Task: estimate the DFT-r2SCAN result for Sc4RuCu2 in R-3m, no. 166.
Answer: wavelength of the dip in reflectivity 560 nm and minimum reflectance of the dip 43 %